DFT results

When a vacant W site on the (211) facet of bcc W (ideal cut) is calculated with PBEsol (remark: the same calculation in r2SCAN missed its lab check on pure metals' adatoms), the migration barrier (along [-111]) is 1.39 eV, the activation energy of diffusion, formation plus migration (along [-111]) is 2.60 eV, the migration barrier (across [-111]) is 2.25 eV and the activation energy of diffusion, formation plus migration (across [-111]) is 3.46 eV.
When diffusion of interstitial cobalt in Ti₂AlN (P6₃/mmc, #194) is calculated with optB86b-vdW on r2SCAN geometries (remark: not checked against measurements), the migration barrier (within the (001) plane) is 0.39 eV, the upper bound on the migration barrier (in all three dimensions) is 5.21 eV and the solution energy at the highest saddle (against bulk Co) is 1.59 eV.
We ran RPBE on the Ru adatom on Al-terminated CsCl-type RuAl(210) (ideal cut, lowest-energy termination) (remark: the same calculation in r2SCAN missed its lab check on pure metals' adatoms; its lowest form is Ru on Al's site plus Al adatom; a lower path may exist; uses lower magnetic states in which it wasn't relaxed) and found that its migration barrier (across [001]) is 1.67 eV, its activation energy of diffusion, formation plus migration (across [001], stoichiometric crystal at 300 °C) is 2.90 eV and its migration barrier counted from the lowest metastable state on its path (across [001]) is 1.67 eV.
When diffusion of the Co self-interstitial along the coincidence interface of B20 CoSi(001) with two sheets of graphene (matched at 4:15 surface cells, rotated by 15°, graphene strained by 0.8% and -3%) is calculated with r2SCAN+rVV10 (remark: the same calculation in r2SCAN missed its lab check; an idealized interface; the host has moments that may be an artifact; not relaxed in its magnetic state; a lower path may exist; the interface was relaxed in a higher electronic state), the migration barrier (along [010]) is 0.76 eV, the migration barrier in the easiest direction minus the bulk's is -0.65 eV and the migration barrier in the easiest direction minus the bulk's, plus the segregation energy is -4.93 eV.
When diffusion of interstitial molybdenum in zirconium boride (P6/mmm, #191) is calculated with PBEsol on r2SCAN geometries (remark: not checked against measurements), the migration barrier (within the (001) plane) is 1.54 eV, the migration barrier (in all three dimensions) is 1.56 eV, the energy of the true interstitial above the lowest form, where it takes a host atom's site is 0.75 eV and the migration barrier as a true interstitial, never resting on a host atom's site is 0.81 eV.
When ruthenium diffusion via vacancies in titanium monocarbide (Fm-3m, #225) (on Ti's site, paired with a vacancy of Ti) is calculated with r²SCAN (remark: not checked against measurements; an upper bound; a lower path may be missing; activation energies built on it missed their lab check), the migration barrier (in all three dimensions) is 5.16 eV and the top of the highest hop in which the guest moves (above the lowest guest-vacancy pair) is 5.05 eV.
We ran r²SCAN on diffusion of interstitial zirconium in zinc-blende SiGe (an ordered alloy, path: the lowest for long-range travel, charge +1) (remark: a change of spin could lower the barrier; not checked against measurements) and found that its migration barrier is 2.32 eV, its migration volume (positive if pressure raises the barrier) is 10.1 Å³, its slope of the migration barrier with tensile biaxial strain in the (001) plane (minimum over orientations) is -70 meV/%, its slope of the migration barrier with tensile biaxial strain in the (001) plane (maximum over orientations) is -67 meV/%, its slope of the migration barrier with tensile strain under uniaxial stress along [110] (minimum over orientations) is -90 meV/% and its slope of the migration barrier with tensile strain under uniaxial stress along [110] (maximum over orientations) is 26 meV/%.
We ran RPBE on r2SCAN geometries on vacancy-mediated hafnium self-diffusion in hafnium diboride (P6/mmm, #191) (self-diffusion) (remark: not checked against measurements; activation energies built on it missed their lab check) and found that its migration barrier (within the (001) plane) is 6.37 eV and its upper bound on the migration barrier (in all three dimensions) is 8.51 eV.
When diffusion of interstitial cobalt in tantalum metal (Im-3m, #229) is calculated with PBEsol on r2SCAN geometries (remark: not checked against measurements; activation energies built on it missed their lab check), the migration barrier (in all three dimensions) is 0.04 eV.
When diffusion of interstitial zinc in carbon (Fd-3m, #227) (path: the lowest for long-range travel, charge +2) is calculated with r²SCAN, the migration barrier is 0.66 eV.
We ran RPBE on the nickel self-interstitial (Niᵢ) in Al₃Ni (Pnma, #62) (remark: the same calculation in r2SCAN missed its lab check on diffusion in compounds) and found that its migration barrier (along a) is 1.24 eV, its activation energy of diffusion, formation plus migration (along a, stoichiometric crystal at 300 °C) is 2.33 eV, its migration barrier (along b) is 0.73 eV, its activation energy of diffusion, formation plus migration (along b, stoichiometric crystal at 300 °C) is 1.82 eV, its migration barrier (along c) is 1.24 eV and its activation energy of diffusion, formation plus migration (along c, stoichiometric crystal at 300 °C) is 2.33 eV.
We ran RPBE on r2SCAN geometries on ruthenium diffusion via vacancies in nickel monosilicide (Pnma, #62) (on Ni's site, paired with a vacancy of Ni, axes b < a < c) (remark: not checked against measurements; activation energies built on it missed their lab check) and found that its migration barrier (along [100]) is 2.65 eV, its upper bound on the migration barrier (in all three dimensions) is 2.75 eV and its top of the highest hop in which the guest moves (above the lowest guest-vacancy pair) is 2.75 eV.
We ran optB86b-vdW on r2SCAN geometries on diffusion of interstitial tungsten in TiTaN₂ (I4₁/amd, #141) (an ordered alloy) (remark: not checked against measurements) and found that its migration barrier (along [100]) is 1.31 eV, its migration barrier (in all three dimensions) is 1.34 eV and its solution energy at the highest saddle (against bulk W) is 10.73 eV.
We ran RPBE on the Lu vacancy on Lu-terminated CrB-type LuSi(010) (ideal cut, lowest-energy termination) (remark: the same calculation in r2SCAN missed its lab check on pure metals' adatoms; uses lower magnetic states in which it wasn't relaxed; this ideal face wouldn't be stable in equilibrium) and found that its migration barrier (along [001]) is 2.57 eV, its activation energy of diffusion, formation plus migration (along [001], stoichiometric crystal at 300 °C) is 2.90 eV, its migration barrier (across [001]) is 2.72 eV and its activation energy of diffusion, formation plus migration (across [001], stoichiometric crystal at 300 °C) is 3.05 eV.
We ran r²SCAN on interstitial Si in CoSi (P213) (remark: this method missed its lab check on diffusion in compounds; its lowest form is Si on Co's site plus Co interstitial) and found that its migration barrier is 0.80 eV, its activation energy of diffusion, formation plus migration (stoichiometric crystal at 300 °C) is 7.23 eV, its migration barrier counted from the lowest metastable state on its path is 0.21 eV and its saddle-point energy relative to the unreconstructed defect is 0.24 eV.
When Sn migration by the vacancy mechanism in hexagonal La2O3 (P-3m1) (path: the lowest for long-range travel within one plane, on La's site, paired with a vacancy of La, charge -2) is calculated with PBEsol (remark: not checked against measurements), the migration barrier is 1.50 eV.
When diffusion of the Ag_Ti-V_Ti complex in rock-salt titanium mononitride (Fm-3m, #225) (path: the lowest for long-range travel) is calculated with PBEsol (remark: not checked against measurements), the migration barrier is 3.44 eV.
We ran RPBE on r2SCAN geometries on diffusion of interstitial molybdenum in tantalum disilicide (P6₂22, #180) (remark: not checked against measurements) and found that its migration barrier (in all three dimensions) is 1.14 eV and its solution energy at the highest saddle (against bulk Mo) is 5.85 eV.
We ran HSE06 on r2SCAN geometries on W migration by the vacancy mechanism in TaN (P-6m2) (on Ta's site, paired with a vacancy of Ta) (remark: not checked against measurements; a hybrid on so coarse a k-mesh is unreliable in a metal; activation energies built on it missed their lab check) and found that its migration barrier (along [001]) is 4.01 eV.
When the Ru vacancy on Ru/Si-terminated Pnma Ru2Si(100) (ideal cut, lowest-energy termination) is calculated with PBEsol (remark: the same calculation in r2SCAN missed its lab check on pure metals' adatoms; a lower path may exist; a lower form of the defect may exist; may depend on the cell's size; this ideal face wouldn't be stable in equilibrium), the migration barrier (across [010]) is 2.97 eV and the migration barrier counted from the lowest metastable state on its path (across [010]) is 2.76 eV.
We ran r²SCAN on Pd migration by the interstitial mechanism in beta-Ga2O3 (C2/m) (path: the lowest for long-range travel along one line, charge 0) (remark: not checked against measurements) and found that its migration barrier is 0.45 eV, its migration volume (positive if pressure raises the barrier) is -1.0 Å³, its slope of the migration barrier with tensile biaxial strain in the (001) plane is 17 meV/% and its slope of the migration barrier with tensile strain under uniaxial stress along [100] is -5 meV/%.
We ran r²SCAN on diffusion of the Si vacancy along the coincidence interface of tetragonal MoSi2(110) with Ti(0001) (matched at 4:9 surface cells, rotated by 0.1°, Ti strained by 2.8% and 2.5%) (remark: this method missed its lab check; an idealized interface) and found that its migration barrier (along [-111]) is 2.12 eV, its migration barrier (in the plane, perpendicular to [-111]) is 2.12 eV, its migration barrier in the easiest direction minus the bulk's is 1.54 eV and its migration barrier in the easiest direction minus the bulk's, plus the segregation energy is -0.23 eV.
We ran r²SCAN on diffusion of the Co_Cu-V_Cu complex in copper (Fm-3m, #225) (path: the lowest for long-range travel) and found that its migration barrier is 0.80 eV.
We ran r²SCAN on lanthanum diffusion via vacancies in metallic rhodium (Fm-3m, #225) (on Rh's site, paired with a vacancy of Rh) (remark: not checked against measurements) and found that its migration barrier (in all three dimensions) is 2.05 eV, its top of the highest hop in which the guest moves (above the lowest guest-vacancy pair) is 2.05 eV and its solute-vacancy binding energy (positive if they attract) is 1.19 eV.